Computed values

RPBE gives Ir_Al at the Σ5 (310)[001] STGB of CsCl-type IrAl (0.85 nm² per antisite atom) (remark: not checked against measurements) an energy of the solute at its most stable segregation site minus that on a substitutional site in bulk IrAl of -1.47 eV.